Simulation summary

formula	symmetry	system	functional	result
MgZn3Se4	I-42m	(110) surface	DFT (r2SCAN)	surface energy σ 0.45 J/m^2
LaFe4Al8	P1, #1	double counting: fixed, kelvin: 600	PBEsol+DMFT at 600 K with a fixed double counting, paramagnetic	band gap of the paramagnetic state from DMFT 0.0 eV; m*/m_DFT from DMFT 2.90; Sommerfeld parameter γ per f.u. in dynamical mean-field theory (DMFT) 113.7 mJ/(mol K²); long-lived local magnetic moment (DMFT) 1.80 μ_B; instantaneous local moment (DFT+DMFT) 2.32 μ_B